Calculated properties

A neutral Ca monovacancy in Sr-Ca-La-Ni compound SrCa2LaNi [P4/mmm, tetragonal] (30-site supercell) was studied in SOGGA, where its density of states within about 0.4 eV of the Fermi level equals 0.961 states/eV per atom.
The (311) facet of L12 Ir3V (thickness t = 6.9 Å) was studied in DFT (r2SCAN), where its mean distance to the nearest neighbour equals 2.524 Å, its distance between the film's outermost nuclei equals 5.466 Å and its shortest distance between two atoms equals 2.481 Å.
Ga2PSb [I-42d] was studied in DFT (r2SCAN), where its calculated band gap equals 1.23 eV.
A neutral P monovacancy (next to 3 Ga and 1 In) in Ga5InP3As3 [Pmm2, orthorhombic] (24-atom supercell, elemental reference states) was studied in DFT (PBEsol), where its formation energy equals 2.79 eV.